- BaAl₂ZrO₆ (No. 123), at 5 GPa: PBEsol (V − V0)/V0 -2.330 %
- CuAu-I-type GaAs₀.₅Sb₀.₅, on the lattice of Al2AsSb: LDA theoretical Eg 0.00 eV; vs lab value: unstrained GaAs0.5Sb0.5 (alloy, F-43m): band gap = 0.81 eV
- Ga5AlN6 (Cm), at 2.5 GPa: HSE06@PBE theoretical minimum direct band gap 3.410 eV
- CuGa₂ (No. 38), at 1.5 GPa: PBEsol (remark: doubtful) electronic DOS in a window of about ±0.2 eV centered on the Fermi energy 0.318 states/eV per atom